Calculated properties

ZnAlCr4S8 [F-43m, #216], at 600 K by r2SCAN → median phonon MFP for thermal transport 65 nm, median group velocity vg of the heat carriers 3.4 km s⁻¹, median phonon lifetime (heat-carrying modes) 17 ps